- BaBeP2O7 (C2): DD-r2SCANH with spin-orbit coupling offset of the lowest direct gap above the band gap computed with DD-r²SCANH 0.27 eV
- Rb3YCl6 (R-3c): DD-r2SCANH with spin-orbit coupling offset of the lowest direct gap above the band gap computed with DD-r²SCANH 0.07 eV